Computed values

## short-circuited stack of SrO-ended SrRuO3(001) bottom electrode, tetragonal P4mm PbTiO3 (001) film and SrO-ended SrVO3(001) top electrode, 17 cation planes thick, ending in TiO2, cubic perovskite SrRuO3 and cubic perovskite SrVO3 strained to fit the film, abrupt single-domain model, polarized away from the top interface
r2SCAN+rVV10 results
remark: not checked against measurements
mid-film strain along the film normal, referenced to bulk with identical in-plane lattice constants: -3.3 %
mean out-of-plane polar cation–anion off-centring in the bulk material: 0.41 Å

## NiAl(001)/KNbO3(001)/NiAl(001) capacitor (P4mm film, Ni-terminated electrodes) under short-circuit boundary conditions, film 16 cation planes thick, bottom/top terminal layers NbO2/KO, CsCl-type NiAl electrodes adopting the film's in-plane lattice parameter, abrupt, single-domain, polarization directed toward the upper interface
r2SCAN+rVV10 results
remark: not checked against measurements
mid-film strain along the film normal, referenced to bulk with identical in-plane lattice constants: -0.1 %
mean out-of-plane polar cation–anion off-centring in the bulk material: 0.14 Å